DFT results

With DFT-PBEsol, we obtain for Pt migration along the coincidence-lattice interface of Cu(111) with Si-terminated 3C-SiC(111) (13:9 supercell match, relative rotation 13.9°, with the strain (-1.4% and -1.4%) applied to SiC) (remark: the same calculation in r2SCAN missed its lab check; an idealized interface) a ΔE_seg (reference: most stable solute site in bulk Cu, negative = segregation favored) of -0.43 eV. With DFT-r2SCAN, we obtain for H diffusion along the fcc Cu Σ3[1-10](111) STGB (remark: this method missed its lab check) a ΔE_seg (reference: most stable solute site in bulk Cu, negative = segregation favored) of -0.01 eV.